rev-vdW-DF2 gives the elementary step H$_{2}$O* → OH* + H* on Ru(10$\bar{1}$5) precovered with 1.8 cyclopentadienyl groups per nm² (in-plane cell area 1.69 nm²) (remark: this method missed its lab check on clean surfaces' barriers; any barrier to entering the layer is left out) a transition-state energy relative to the gas-phase reactant of -0.06 eV.